{"formula": "RbLiPaBr6", "sg": "P-31c", "xc": "r2SCAN+rVV10", "number of electrons in occupied 4p states per Rb atom": 6.0, "VBM-referenced center of mass of the occupied Rb 4p partial DOS [eV]": -11.15, "number of electrons in occupied 6d states per Pa atom": 2.2, "number of electrons in occupied 5f states per Pa atom": 1.8, "VBM-referenced center of mass of the occupied Pa 5f partial DOS [eV]": -1.30, "number of electrons in occupied 4p states per Br atom": 5.4}
{"formula": "Sc5Mg4Cu", "sg": "P4/mmm", "xc": "r2SCAN", "number of electrons in occupied 3d states per Sc atom": 2.1, "EF-referenced center of mass of the occupied Sc 3d partial DOS [eV]": -1.09, "number of electrons in occupied 3d states per Cu atom": 9.7, "EF-referenced center of mass of the occupied Cu 3d partial DOS [eV]": -3.27}
{"formula": "Ba4In5Bi6", "sg": "Cmc2_1", "xc": "r2SCAN+rVV10", "number of electrons in occupied 5p states per Ba atom": 6.0, "EF-referenced center of mass of the occupied Ba 5p partial DOS [eV]": -14.43, "number of electrons in occupied 5s states per In atom": 1.5, "EF-referenced center of mass of the occupied In 5s partial DOS [eV]": -5.04, "number of electrons in occupied 5p states per In atom": 1.9, "number of electrons in occupied 6s states per Bi atom": 1.8}
{"formula": "NbVS4", "sg": "Cmm2", "xc": "r2SCAN+rVV10", "number of electrons in occupied 4d states per Nb atom": 4.0, "number of electrons in occupied 3d states per V atom": 3.8, "VBM-referenced center of mass of the occupied V 3d partial DOS [eV]": -2.09, "number of electrons in occupied 3p states per S atom": 4.4, "VBM-referenced center of mass of the occupied S 3p partial DOS [eV]": -2.86}
{"formula": "GaCrTaO6", "sg": "P4_2nm", "xc": "r2SCAN+U", "number of electrons in occupied 5d states per Ta atom": 2.2, "VBM-referenced center of mass of the occupied Ta 5d partial DOS [eV]": -4.37, "number of electrons in occupied 2p states per O atom": 4.9, "VBM-referenced center of mass of the occupied O 2p partial DOS [eV]": -3.11}
{"formula": "Mn2Pd8Sn", "sg": "C2/m", "xc": "r2SCAN", "number of electrons in occupied 3d states per Mn atom": 5.4, "EF-referenced center of mass of the occupied Mn 3d partial DOS [eV]": -3.23, "number of electrons in occupied 4d states per Pd atom": 9.4, "EF-referenced center of mass of the occupied Pd 4d partial DOS [eV]": -2.80, "number of electrons in occupied 5s states per Sn atom": 1.3, "EF-referenced center of mass of the occupied Sn 5s partial DOS [eV]": -8.18}
{"formula": "C9H13ClO4", "sg": "P2_1", "xc": "r2SCAN+rVV10", "number of electrons in occupied 2p states per C atom": 2.7, "VBM-referenced center of mass of the occupied C 2p partial DOS [eV]": -4.60, "number of electrons in occupied 1s states per H atom": 0.6, "VBM-referenced center of mass of the occupied H 1s partial DOS [eV]": -4.90, "number of electrons in occupied 2p states per O atom": 4.7, "VBM-referenced center of mass of the occupied O 2p partial DOS [eV]": -3.41}
{"formula": "In3Ga4Sn2", "sg": "P-1", "xc": "r2SCAN", "number of electrons in occupied 5s states per In atom": 1.3, "EF-referenced center of mass of the occupied In 5s partial DOS [eV]": -4.66, "number of electrons in occupied 5p states per In atom": 1.7, "EF-referenced center of mass of the occupied In 5p partial DOS [eV]": -3.59, "number of electrons in occupied 4s states per Ga atom": 1.2, "EF-referenced center of mass of the occupied Ga 4s partial DOS [eV]": -5.93}
{"formula": "AgAlSi2O6", "sg": "C2/c", "xc": "r2SCAN", "number of electrons in occupied 2p states per O atom": 5.2, "VBM-referenced center of mass of the occupied O 2p partial DOS [eV]": -3.92}
{"formula": "Sr2Ru2Ge2N", "sg": "C2/m", "xc": "r2SCAN", "number of electrons in occupied 2p states per N atom": 4.1, "EF-referenced center of mass of the occupied N 2p partial DOS [eV]": -5.41}
{"formula": "C9H10O3", "sg": "P2_1", "xc": "r2SCAN+rVV10", "number of electrons in occupied 2p states per C atom": 2.7, "VBM-referenced center of mass of the occupied C 2p partial DOS [eV]": -4.93, "number of electrons in occupied 1s states per H atom": 0.6, "VBM-referenced center of mass of the occupied H 1s partial DOS [eV]": -5.57, "number of electrons in occupied 2p states per O atom": 4.4, "VBM-referenced center of mass of the occupied O 2p partial DOS [eV]": -4.76}
{"formula": "PtV5Te12", "sg": "Cm", "xc": "r2SCAN+rVV10", "number of electrons in occupied 5p states per Te atom": 4.3, "EF-referenced center of mass of the occupied Te 5p partial DOS [eV]": -2.72}
{"formula": "LaAlTe3", "sg": "C2/m", "xc": "r2SCAN+rVV10", "number of electrons in occupied 5d states per La atom": 1.8, "number of electrons in occupied 4f states per La atom": 0.2, "VBM-referenced center of mass of the occupied La 4f partial DOS [eV]": -1.44, "number of electrons in occupied 3p states per Al atom": 1.8, "number of electrons in occupied 5s states per Te atom": 1.7, "VBM-referenced center of mass of the occupied Te 5s partial DOS [eV]": -10.83}
{"formula": "CaPd4GaSn2", "sg": "R-3m", "xc": "r2SCAN", "number of electrons in occupied 4d states per Pd atom": 9.4, "EF-referenced center of mass of the occupied Pd 4d partial DOS [eV]": -3.38, "number of electrons in occupied 4s states per Ga atom": 1.2, "EF-referenced center of mass of the occupied Ga 4s partial DOS [eV]": -7.32, "number of electrons in occupied 4p states per Ga atom": 2.1, "EF-referenced center of mass of the occupied Ga 4p partial DOS [eV]": -4.30}
{"formula": "TiCoIr6", "sg": "P4/mmm", "xc": "r2SCAN", "number of electrons in occupied 3d states per Ti atom": 2.9, "EF-referenced center of mass of the occupied Ti 3d partial DOS [eV]": -2.69, "number of electrons in occupied 3d states per Co atom": 7.6, "EF-referenced center of mass of the occupied Co 3d partial DOS [eV]": -3.05, "number of electrons in occupied 5d states per Ir atom": 7.9, "EF-referenced center of mass of the occupied Ir 5d partial DOS [eV]": -3.50}
{"formula": "Hg3PaSe2Br6", "sg": "C2/m", "xc": "r2SCAN+rVV10", "number of electrons in occupied 5d states per Hg atom": 9.9, "VBM-referenced center of mass of the occupied Hg 5d partial DOS [eV]": -6.81, "number of electrons in occupied 6d states per Pa atom": 2.6, "number of electrons in occupied 5f states per Pa atom": 1.6, "VBM-referenced center of mass of the occupied Pa 5f partial DOS [eV]": -2.90, "number of electrons in occupied 4p states per Se atom": 4.7}